hybrid DFT (HSE06) predicts that interstitial Ir in monoclinic HfO2 [P21/c] (in its lowest form at each charge) (remark: not checked against measurements) has a change in formation energy at a hydrostatic volume change of -1.5% (charge +1, Fermi level at the valence band top) of 220 meV, a change in formation energy at a hydrostatic volume change of +1.5% (charge +1, Fermi level at the valence band top) of -222 meV, a change in formation energy at -2% biaxial strain in the (001) plane (charge +1, Fermi level at the valence band top) of 532 meV, a change in formation energy at +2% biaxial strain in the (001) plane (charge +1, Fermi level at the valence band top) of -487 meV, a change in formation energy at -1% strain under uniaxial stress along [100] (charge +1, Fermi level at the valence band top) of 158 meV and a change in formation energy at +1% strain under uniaxial stress along [100] (charge +1, Fermi level at the valence band top) of -157 meV. hybrid DFT (HSE06) predicts that a pair made of an indium substitutional and a nitrogen substitutional (In<sub>Si</sub>–N<sub>Si</sub>) in Si (most favourable atomic arrangement for each defect charge) has a change in formation energy at a hydrostatic volume change of -1.5% (charge 0) of -133 meV, a change in formation energy at a hydrostatic volume change of +1.5% (charge 0) of 124 meV, a change in formation energy at -2% biaxial strain in the (001) plane in the most favourable orientation (charge 0) of -243 meV, a change in formation energy at +2% biaxial strain in the (001) plane in the most favourable orientation (charge 0) of 189 meV, a change in formation energy at -1% strain under uniaxial stress along [110] in the most favourable orientation (charge 0) of -64 meV and a change in formation energy at +1% strain under uniaxial stress along [110] in the most favourable orientation (charge 0) of 36 meV. hybrid DFT (HSE06) predicts that a pair made of a fluorine-for-oxygen substitution and a silicon-for-zirconium substitution (F<sub>O</sub>–Si<sub>Zr</sub>) in monoclinic ZrO<sub>2</sub> [P2<sub>1</sub>/c, No. 14] (most favourable atomic arrangement for each defect charge) (remark: not checked against measurements) has a change in formation energy at a hydrostatic volume change of -1.5% (charge +1, Fermi level at the valence band top) of -56 meV, a change in formation energy at a hydrostatic volume change of +1.5% (charge +1, Fermi level at the valence band top) of 34 meV, a change in formation energy at -2% biaxial strain in the (001) plane (charge +1, Fermi level at the valence band top) of -544 meV, a change in formation energy at +2% biaxial strain in the (001) plane (charge +1, Fermi level at the valence band top) of 271 meV, a change in formation energy at -1% strain under uniaxial stress along [100] (charge +1, Fermi level at the valence band top) of -64 meV and a change in formation energy at +1% strain under uniaxial stress along [100] (charge +1, Fermi level at the valence band top) of 64 meV. hybrid DFT (HSE06) predicts that a silver-for-gallium substitution (Ag<sub>Ga</sub>) in beta-Ga<sub>2</sub>O<sub>3</sub> [C2/m, No. 12] (most favourable atomic arrangement for each defect charge) (remark: the supercell may bias an open shell's anisotropy; not checked against measurements) has a change in formation energy at a hydrostatic volume change of -1.5% (charge +1, Fermi level at the valence band top) of 79 meV, a change in formation energy at a hydrostatic volume change of +1.5% (charge +1, Fermi level at the valence band top) of -79 meV, a change in formation energy at -2% biaxial strain in the (001) plane (charge +1, Fermi level at the valence band top) of 127 meV, a change in formation energy at +2% biaxial strain in the (001) plane (charge +1, Fermi level at the valence band top) of -49 meV, a change in formation energy at -1% strain under uniaxial stress along [100] (charge +1, Fermi level at the valence band top) of -17 meV and a change in formation energy at +1% strain under uniaxial stress along [100] (charge +1, Fermi level at the valence band top) of 17 meV. hybrid DFT (HSE06) predicts that interstitial O in β-Si3N4 [P63/m] (in its lowest form at each charge) (remark: a doubtful state; not checked against measurements) has a change in formation energy at a hydrostatic volume change of -1.5% (charge -2, Fermi level at the valence band top) of 84 meV, a change in formation energy at a hydrostatic volume change of +1.5% (charge -2, Fermi level at the valence band top) of -100 meV, a change in formation energy at -2% biaxial strain in the (001) plane (charge -2, Fermi level at the valence band top) of 181 meV, a change in formation energy at -1% strain under uniaxial stress along [100] in the most favourable orientation (charge -2, Fermi level at the valence band top) of -80 meV and a change in formation energy at +1% strain under uniaxial stress along [100] in the most favourable orientation (charge -2, Fermi level at the valence band top) of -149 meV. DFT (PBEsol) predicts that a zinc substitutional (Zn<sub>Rh</sub>) in Rh (remark: this method missed its lab check) has a change in formation energy at a hydrostatic volume change of -1.5% of -7 meV, a change in formation energy at a hydrostatic volume change of +1.5% of 2 meV, a change in formation energy at -2% biaxial strain in the (111) plane of -38 meV, a change in formation energy at +2% biaxial strain in the (111) plane of -18 meV, a change in formation energy at -1% strain under uniaxial stress along [100] of -4 meV and a change in formation energy at +1% strain under uniaxial stress along [100] of -2 meV. hybrid DFT (HSE06) gives B on C's site next to interstitial O in 4H-SiC [P63mc] (in its lowest form at each charge) (remark: not checked against measurements) a change in formation energy at a hydrostatic volume change of -1.5% (charge +2, Fermi level at the valence band top) of 258 meV, a change in formation energy at a hydrostatic volume change of +1.5% (charge +2, Fermi level at the valence band top) of -250 meV and a change in formation energy at -2% biaxial strain in the (001) plane (charge +2, Fermi level at the valence band top) of 837 meV. hybrid DFT (HSE06) predicts that a pair made of a missing aluminum atom and a missing oxygen atom (v<sub>Al</sub>–v<sub>O</sub>) in rhombohedral LaAlO<sub>3</sub> [R-3c, No. 167] (most favourable atomic arrangement for each defect charge) (remark: rough, as the host's stress is far from linear; not checked against measurements) has a change in formation energy at a hydrostatic volume change of -1.5% (charge -1, Fermi level at the valence band top) of 65 meV, a change in formation energy at a hydrostatic volume change of +1.5% (charge -1, Fermi level at the valence band top) of -84 meV, a change in formation energy at +2% biaxial strain in the (001) plane (charge -1, Fermi level at the valence band top) of -368 meV, a change in formation energy at -1% strain under uniaxial stress along [100] in the most favourable orientation (charge -1, Fermi level at the valence band top) of -94 meV and a change in formation energy at +1% strain under uniaxial stress along [100] in the most favourable orientation (charge -1, Fermi level at the valence band top) of -84 meV. RPBE predicts that a lithium substitutional (Li<sub>Co</sub>) in α-Co (remark: this method missed its lab check) has a change in formation energy at a hydrostatic volume change of -1.5% of 6 meV, a change in formation energy at a hydrostatic volume change of +1.5% of -11 meV, a change in formation energy at -2% biaxial strain in the (001) plane of -23 meV, a change in formation energy at +2% biaxial strain in the (001) plane of -26 meV, a change in formation energy at -1% strain under uniaxial stress along [100] of -3 meV and a change in formation energy at +1% strain under uniaxial stress along [100] of -3 meV. hybrid DFT (HSE06) gives C on Al's site next to a vacancy of O in α-Al2O3 [R-3c] (in its lowest form at each charge) (remark: not checked against measurements) a change in formation energy at a hydrostatic volume change of -1.5% (charge +1, Fermi level at the valence band top) of 26 meV, a change in formation energy at a hydrostatic volume change of +1.5% (charge +1, Fermi level at the valence band top) of -42 meV, a change in formation energy at -2% biaxial strain in the (001) plane (charge +1, Fermi level at the valence band top) of -178 meV, a change in formation energy at +2% biaxial strain in the (001) plane (charge +1, Fermi level at the valence band top) of 239 meV, a change in formation energy at -1% strain under uniaxial stress along [100] in the most favourable orientation (charge +1, Fermi level at the valence band top) of -38 meV and a change in formation energy at +1% strain under uniaxial stress along [100] in the most favourable orientation (charge +1, Fermi level at the valence band top) of 31 meV. hybrid DFT (HSE06) predicts that a silicon-for-gallium substitution (Si<sub>Ga</sub>) in InGaZnO<sub>4</sub> [P2/m, No. 10] (ordered cations, ground-state configuration in each charge state) (remark: not checked against measurements) has a change in formation energy at a hydrostatic volume change of -1.5% (charge +1, Fermi level at the valence band top) of -15 meV, a change in formation energy at a hydrostatic volume change of +1.5% (charge +1, Fermi level at the valence band top) of 8 meV, a change in formation energy at -2% biaxial strain in the (001) plane (charge +1, Fermi level at the valence band top) of -358 meV, a change in formation energy at +2% biaxial strain in the (001) plane (charge +1, Fermi level at the valence band top) of 300 meV, a change in formation energy at -1% strain under uniaxial stress along [100] (charge +1, Fermi level at the valence band top) of -34 meV and a change in formation energy at +1% strain under uniaxial stress along [100] (charge +1, Fermi level at the valence band top) of 32 meV. hybrid DFT (HSE06) predicts that a pair made of a nitrogen substitutional and a hydrogen interstitial (N<sub>C</sub>–H<sub>i</sub>) in C [Fd-3m, No. 227] (most favourable atomic arrangement for each defect charge) has a change in formation energy at a hydrostatic volume change of -1.5% (charge 0) of 203 meV, a change in formation energy at a hydrostatic volume change of +1.5% (charge 0) of -199 meV, a change in formation energy at -2% biaxial strain in the (001) plane in the most favourable orientation (charge 0) of 461 meV, a change in formation energy at +2% biaxial strain in the (001) plane in the most favourable orientation (charge 0) of -483 meV, a change in formation energy at -1% strain under uniaxial stress along [110] in the most favourable orientation (charge 0) of -26 meV and a change in formation energy at +1% strain under uniaxial stress along [110] in the most favourable orientation (charge 0) of -262 meV. hybrid DFT (HSE06) gives C on O's site next to interstitial F in α-quartz SiO2 [P3221] (in its lowest form at each charge) (remark: not checked against measurements) a change in formation energy at a hydrostatic volume change of -1.5% (charge -1, Fermi level at the valence band top) of 60 meV, a change in formation energy at a hydrostatic volume change of +1.5% (charge -1, Fermi level at the valence band top) of -59 meV, a change in formation energy at -2% biaxial strain in the (001) plane (charge -1, Fermi level at the valence band top) of 198 meV, a change in formation energy at +2% biaxial strain in the (001) plane (charge -1, Fermi level at the valence band top) of -176 meV, a change in formation energy at -1% strain under uniaxial stress along [100] in the most favourable orientation (charge -1, Fermi level at the valence band top) of 24 meV and a change in formation energy at +1% strain under uniaxial stress along [100] in the most favourable orientation (charge -1, Fermi level at the valence band top) of -76 meV. hybrid DFT (HSE06) predicts that a pair made of a nitrogen-for-oxygen substitution and a missing oxygen atom (N<sub>O</sub>–v<sub>O</sub>) in hexagonal La<sub>2</sub>O<sub>3</sub> (most favourable atomic arrangement for each defect charge) (remark: not checked against measurements) has a change in formation energy at a hydrostatic volume change of -1.5% (charge +1, Fermi level at the valence band top) of 44 meV, a change in formation energy at a hydrostatic volume change of +1.5% (charge +1, Fermi level at the valence band top) of -51 meV, a change in formation energy at -2% biaxial strain in the (001) plane (charge +1, Fermi level at the valence band top) of -12 meV, a change in formation energy at +2% biaxial strain in the (001) plane (charge +1, Fermi level at the valence band top) of 38 meV, a change in formation energy at -1% strain under uniaxial stress along [100] in the most favourable orientation (charge +1, Fermi level at the valence band top) of 25 meV and a change in formation energy at +1% strain under uniaxial stress along [100] in the most favourable orientation (charge +1, Fermi level at the valence band top) of 3 meV. DFT (PBEsol) gives a rhodium-for-aluminum substitution (Rh<sub>Al</sub>) in B2 NiAl [Pm-3m, No. 221] (remark: not checked against measurements) a change in formation energy at a hydrostatic volume change of -1.5% of 19 meV, a change in formation energy at a hydrostatic volume change of +1.5% of -17 meV, a change in formation energy at -2% biaxial strain in the (001) plane of -51 meV, a change in formation energy at +2% biaxial strain in the (001) plane of -76 meV, a change in formation energy at -1% strain under uniaxial stress along [100] of -3 meV and a change in formation energy at +1% strain under uniaxial stress along [100] of -9 meV. hybrid DFT (HSE06) gives Mg on Ga's site in wurtzite GaN [P63mc] (in its lowest form at each charge) (remark: not checked against measurements) a change in formation energy at a hydrostatic volume change of -1.5% (charge -1, Fermi level at the valence band top) of 57 meV, a change in formation energy at a hydrostatic volume change of +1.5% (charge -1, Fermi level at the valence band top) of -59 meV, a change in formation energy at -2% biaxial strain in the (001) plane (charge -1, Fermi level at the valence band top) of 63 meV, a change in formation energy at +2% biaxial strain in the (001) plane (charge -1, Fermi level at the valence band top) of -232 meV, a change in formation energy at -1% strain under uniaxial stress along [100] in the most favourable orientation (charge -1, Fermi level at the valence band top) of -25 meV and a change in formation energy at +1% strain under uniaxial stress along [100] in the most favourable orientation (charge -1, Fermi level at the valence band top) of -52 meV. hybrid DFT (HSE06) gives a copper-for-zinc substitution (Cu<sub>Zn</sub>) in zinc-blende ZnS (most favourable atomic arrangement for each defect charge) (remark: not checked against measurements) a change in formation energy at a hydrostatic volume change of -1.5% (charge 0) of -19 meV, a change in formation energy at a hydrostatic volume change of +1.5% (charge 0) of 18 meV, a change in formation energy at -2% biaxial strain in the (001) plane in the most favourable orientation (charge 0) of -69 meV, a change in formation energy at +2% biaxial strain in the (001) plane in the most favourable orientation (charge 0) of -66 meV, a change in formation energy at -1% strain under uniaxial stress along [110] in the most favourable orientation (charge 0) of -23 meV and a change in formation energy at +1% strain under uniaxial stress along [110] in the most favourable orientation (charge 0) of -17 meV. DFT (PBEsol) gives a ruthenium-for-nickel substitution (Ru<sub>Ni</sub>) in fluorite-type NiSi<sub>2</sub> (remark: not checked against measurements) a change in formation energy at a hydrostatic volume change of -1.5% of 49 meV, a change in formation energy at a hydrostatic volume change of +1.5% of -44 meV, a change in formation energy at -2% biaxial strain in the (001) plane of 56 meV, a change in formation energy at +2% biaxial strain in the (001) plane of -18 meV, a change in formation energy at -1% strain under uniaxial stress along [100] of 8 meV and a change in formation energy at +1% strain under uniaxial stress along [100] of -3 meV. hybrid DFT (HSE06) predicts that a silver-for-hafnium substitution (Ag<sub>Hf</sub>) in ordered Hf<sub>0.5</sub>Zr<sub>0.5</sub>O<sub>2</sub> [Pc, No. 7] (chemically ordered alloy, most stable configuration at every charge state) (remark: not checked against measurements) has a change in formation energy at a hydrostatic volume change of -1.5% (charge -3, Fermi level at the valence band top) of 266 meV, a change in formation energy at a hydrostatic volume change of +1.5% (charge -3, Fermi level at the valence band top) of -259 meV, a change in formation energy at -2% biaxial strain in the (001) plane (charge -3, Fermi level at the valence band top) of 292 meV, a change in formation energy at +2% biaxial strain in the (001) plane (charge -3, Fermi level at the valence band top) of -399 meV, a change in formation energy at -1% strain under uniaxial stress along [100] (charge -3, Fermi level at the valence band top) of 0 meV and a change in formation energy at +1% strain under uniaxial stress along [100] (charge -3, Fermi level at the valence band top) of -12 meV. hybrid DFT (HSE06) predicts that a pair made of a silicon-for-zinc substitution and a missing zinc atom (Si<sub>Zn</sub>–v<sub>Zn</sub>) in ZnO (most favourable atomic arrangement for each defect charge) (remark: not checked against measurements) has a change in formation energy at a hydrostatic volume change of -1.5% (charge 0) of -42 meV, a change in formation energy at a hydrostatic volume change of +1.5% (charge 0) of 20 meV, a change in formation energy at -2% biaxial strain in the (001) plane (charge 0) of -36 meV, a change in formation energy at +2% biaxial strain in the (001) plane (charge 0) of -66 meV, a change in formation energy at -1% strain under uniaxial stress along [100] in the most favourable orientation (charge 0) of -16 meV and a change in formation energy at +1% strain under uniaxial stress along [100] in the most favourable orientation (charge 0) of -22 meV. DFT (PBEsol) gives Co on Ti's site in C54 TiSi2 [Fddd] (remark: not checked against measurements) a change in formation energy at a hydrostatic volume change of -1.5% of -106 meV, a change in formation energy at a hydrostatic volume change of +1.5% of 100 meV, a change in formation energy at -2% biaxial strain in the (001) plane of -299 meV, a change in formation energy at +2% biaxial strain in the (001) plane of 190 meV, a change in formation energy at -1% strain under uniaxial stress along [100] of -72 meV and a change in formation energy at +1% strain under uniaxial stress along [100] of 60 meV. hybrid DFT (HSE06) predicts that a pair made of a gallium-for-silicon substitution and a phosphorus-for-germanium substitution (Ga<sub>Si</sub>–P<sub>Ge</sub>) in zinc-blende Si<sub>0.5</sub>Ge<sub>0.5</sub> (chemically ordered alloy, most stable configuration at every charge state) (remark: not checked against measurements) has a change in formation energy at a hydrostatic volume change of -1.5% (charge 0) of -20 meV, a change in formation energy at a hydrostatic volume change of +1.5% (charge 0) of 18 meV, a change in formation energy at -2% biaxial strain in the (001) plane in the most favourable orientation (charge 0) of -39 meV, a change in formation energy at +2% biaxial strain in the (001) plane in the most favourable orientation (charge 0) of 26 meV, a change in formation energy at -1% strain under uniaxial stress along [110] in the most favourable orientation (charge 0) of -10 meV and a change in formation energy at +1% strain under uniaxial stress along [110] in the most favourable orientation (charge 0) of 6 meV. hybrid DFT (HSE06) predicts that a vacancy of O next to a vacancy of Si in HfSiO4 [I41/amd] (in its lowest form at each charge) (remark: the supercell may bias an open shell's anisotropy; not checked against measurements) has a change in formation energy at a hydrostatic volume change of -1.5% (charge -3, Fermi level at the valence band top) of 163 meV, a change in formation energy at a hydrostatic volume change of +1.5% (charge -3, Fermi level at the valence band top) of -204 meV, a change in formation energy at -2% biaxial strain in the (001) plane (charge -3, Fermi level at the valence band top) of 105 meV, a change in formation energy at +2% biaxial strain in the (001) plane (charge -3, Fermi level at the valence band top) of -293 meV, a change in formation energy at -1% strain under uniaxial stress along [100] in the most favourable orientation (charge -3, Fermi level at the valence band top) of 30 meV and a change in formation energy at +1% strain under uniaxial stress along [100] in the most favourable orientation (charge -3, Fermi level at the valence band top) of -63 meV. hybrid DFT (HSE06) predicts that an aluminum-for-silicon substitution (Al<sub>Si</sub>) in sinoite (Si<sub>2</sub>N<sub>2</sub>O) (most favourable atomic arrangement for each defect charge) (remark: the supercell may bias an open shell's anisotropy; not checked against measurements) has a change in formation energy at a hydrostatic volume change of -1.5% (charge +1, Fermi level at the valence band top) of 57 meV, a change in formation energy at a hydrostatic volume change of +1.5% (charge +1, Fermi level at the valence band top) of -76 meV, a change in formation energy at -2% biaxial strain in the (001) plane (charge +1, Fermi level at the valence band top) of 38 meV, a change in formation energy at +2% biaxial strain in the (001) plane (charge +1, Fermi level at the valence band top) of -195 meV, a change in formation energy at -1% strain under uniaxial stress along [100] (charge +1, Fermi level at the valence band top) of 24 meV and a change in formation energy at +1% strain under uniaxial stress along [100] (charge +1, Fermi level at the valence band top) of -35 meV. hybrid DFT (HSE06) predicts that Ti on Ge's site in diamond-cubic Ge [Fd-3m] (in its lowest form at each charge) has a change in formation energy at a hydrostatic volume change of -1.5% (charge -1, Fermi level at the valence band top) of 67 meV, a change in formation energy at a hydrostatic volume change of +1.5% (charge -1, Fermi level at the valence band top) of -66 meV, a change in formation energy at -2% biaxial strain in the (001) plane in the most favourable orientation (charge -1, Fermi level at the valence band top) of -71 meV, a change in formation energy at +2% biaxial strain in the (001) plane in the most favourable orientation (charge -1, Fermi level at the valence band top) of -352 meV, a change in formation energy at -1% strain under uniaxial stress along [110] in the most favourable orientation (charge -1, Fermi level at the valence band top) of -58 meV and a change in formation energy at +1% strain under uniaxial stress along [110] in the most favourable orientation (charge -1, Fermi level at the valence band top) of -83 meV. hybrid DFT (HSE06) predicts that a titanium-for-indium substitution (Ti<sub>In</sub>) in InP (most favourable atomic arrangement for each defect charge) has a change in formation energy at a hydrostatic volume change of -1.5% (charge +1, Fermi level at the valence band top) of -43 meV, a change in formation energy at a hydrostatic volume change of +1.5% (charge +1, Fermi level at the valence band top) of 42 meV, a change in formation energy at -2% biaxial strain in the (001) plane in the most favourable orientation (charge +1, Fermi level at the valence band top) of 7 meV, a change in formation energy at +2% biaxial strain in the (001) plane in the most favourable orientation (charge +1, Fermi level at the valence band top) of 168 meV, a change in formation energy at -1% strain under uniaxial stress along [110] in the most favourable orientation (charge +1, Fermi level at the valence band top) of 36 meV and a change in formation energy at +1% strain under uniaxial stress along [110] in the most favourable orientation (charge +1, Fermi level at the valence band top) of 43 meV. DFT (PBEsol) gives a magnesium-for-copper substitution (Mg<sub>Cu</sub>) in θ-CuAl<sub>2</sub> (remark: not checked against measurements) a change in formation energy at a hydrostatic volume change of -1.5% of 127 meV, a change in formation energy at a hydrostatic volume change of +1.5% of -126 meV, a change in formation energy at -2% biaxial strain in the (001) plane of 220 meV, a change in formation energy at +2% biaxial strain in the (001) plane of -189 meV, a change in formation energy at -1% strain under uniaxial stress along [100] of 32 meV and a change in formation energy at +1% strain under uniaxial stress along [100] of -31 meV. hybrid DFT (HSE06) gives a pair made of a boron-for-aluminum substitution and a boron-for-aluminum substitution (B<sub>Al</sub>–B<sub>Al</sub>) in AlN (most favourable atomic arrangement for each defect charge) (remark: not checked against measurements) a change in formation energy at a hydrostatic volume change of -1.5% (charge +1, Fermi level at the valence band top) of -297 meV, a change in formation energy at a hydrostatic volume change of +1.5% (charge +1, Fermi level at the valence band top) of 285 meV, a change in formation energy at -2% biaxial strain in the (001) plane (charge +1, Fermi level at the valence band top) of -723 meV, a change in formation energy at +2% biaxial strain in the (001) plane (charge +1, Fermi level at the valence band top) of 640 meV, a change in formation energy at -1% strain under uniaxial stress along [100] in the most favourable orientation (charge +1, Fermi level at the valence band top) of -191 meV and a change in formation energy at +1% strain under uniaxial stress along [100] in the most favourable orientation (charge +1, Fermi level at the valence band top) of 66 meV.